Calculated properties

| crystal | space group | functional | remark | electron effective mass [m_0] |
|---|---|---|---|---|
| Sc2HgSe4 | P-42m | DFT-LDA | - | 0.18 |
| Zr3Mg2SrN6 | C2/m | DFT (PBEsol) | doubtful | 0.32 |
| Co3K2CsSe6 | C2/m | mBJ | doubtful | 0.58 |
| TlCsTe | P3m1 | DFT-LDA | - | 0.77 |
| CaSr3BaO5 | Cm | DFT (PBEsol) | doubtful | 0.54 |
| Mg2Cd2S3Se | Amm2 | DFT (PBEsol) | - | 0.18 |
| VNbO5 | Ama2 | HLE16 | - | 0.85 |
| NaPS2 | Cc | r²SCAN+D3(BJ) | - | 0.88 |